Simulation summary

We ran SevenNet-l3i5 (machine-learned potential) on Ba3 O9 Sn1 Ti2 (Amm2, no. 38) (+2.4% strain applied along the [001] axis) and found that its E$_{strain}$ is 4.004 meV per atom and its σ (uniaxial, tension positive) is 3.689 GPa.

We ran SevenNet-l3i5 (machine-learned potential) on N3 Nb1 Ta2 (R32, no. 155) (ε$_{biax}$ = +1.6% in the (10$\bar{1}$0) plane) and found that its E$_{strain}$ is 12.25 meV per atom and its ⟨σ$_{∥}$⟩ (tension positive) is 11.05 GPa.

We ran PBEsol on As2 Ga1 K2 Na1 (Ibam, no. 72) (ε$_{biax}$ = -3% in the (001) plane, all other strains zero) and found that its E$_{strain}$ is 9.774 meV per atom and its ⟨σ$_{∥}$⟩ (tension positive) is -1.992 GPa.

We ran PET-OMat-S (machine-learned potential) on Cd2 Mg1 S1 Te2 (Imm2, no. 44) (ε$_{biax}$ = +2% in the (100) plane) and found that its E$_{strain}$ is 4.933 meV per atom and its ⟨σ$_{∥}$⟩ (tension positive) is 1.246 GPa.

When CdHgSeTe (P3m1) (-1% uniaxial strain along [0001]) is calculated with r2SCAN, the E$_{strain}$ is 0.602 meV per atom and the σ (uniaxial, tension positive) is -0.549 GPa.

When C1 Co2 S1 W2 (Pmn2$_{1}$, no. 31) (+3% [010] uniaxial strain, lateral dimensions fixed) is calculated with SevenNet-0 (machine-learned potential), the E$_{strain}$ is 10.53 meV per atom and the σ (uniaxial, tension positive) is 9.083 GPa.

When Al1 In2 O6 Sc1 (Cm, no. 8) (+1% [100] uniaxial strain, lateral dimensions fixed) is calculated with PBE, the E$_{strain}$ is 0.443 meV per atom and the σ (uniaxial, tension positive) is 1.484 GPa.

When Ag2 Cu3 Ni1 Sn2 (Pm, no. 6) (+3% [001] uniaxial strain, lateral dimensions fixed) is calculated with MACE-MPA-0 (machine-learned potential), the E$_{strain}$ is 5.502 meV per atom and the σ (uniaxial, tension positive) is 3.488 GPa.

When magnesium sulfide (MgS) (P6$_{3}$mc, no. 186) (-1.5% strain applied along the [1$\bar{1}$00] axis) is calculated with MACE-MPA-0 (machine-learned potential), the E$_{strain}$ is 0.880 meV per atom and the σ (uniaxial, tension positive) is -0.799 GPa.

We ran PET-MAD-S 1.6+D3(BJ) (machine-learned potential) on Ge2O3H2 (R-3) (+0.75% shear strain between [11-20] and [1-100]) and found that its E$_{strain}$ is 0.006 meV per atom and its shear stress is 0.035 GPa.

When strontium disilicide (SrSi$_{2}$) (P4$_{1}$32, no. 213) (ε$_{biax}$ = -4.5% in the (111) plane) is calculated with r2SCAN, the E$_{strain}$ is 48.54 meV per atom and the ⟨σ$_{∥}$⟩ (tension positive) is -7.863 GPa.

When WTi3Si2Ge2 (Pm) (-1.2% biaxial strain in the (001) plane) is calculated with PET-OMat-S (machine-learned potential), the E$_{strain}$ is 3.363 meV per atom and the ⟨σ$_{∥}$⟩ (tension positive) is -2.996 GPa.

We ran PBEsol on HfZrTi2O8 (C222) (-1.5% biaxial strain in the (001) plane) and found that its E$_{strain}$ is 3.713 meV per atom and its ⟨σ$_{∥}$⟩ (tension positive) is -2.962 GPa.

When B1 Cu1 S2 (I$\bar{4}$2d, no. 122) (ε$_{biax}$ = -1.2% in the (001) plane) is calculated with PET-OMAD-S (machine-learned potential), the E$_{strain}$ is 2.359 meV per atom and the ⟨σ$_{∥}$⟩ (tension positive) is -2.375 GPa.

We ran PET-MAD-S 1.6 (machine-learned potential) on Hf2S3O (P21) (-2.4% biaxial strain in the (100) plane) and found that its E$_{strain}$ is 10.63 meV per atom and its ⟨σ$_{∥}$⟩ (tension positive) is -3.841 GPa.

We ran r2SCAN on Al8 Ba1 Zr1 (C2/m, no. 12) (+3.6% strain applied along the [010] axis) (remark: doubtful) and found that its E$_{strain}$ is 6.006 meV per atom.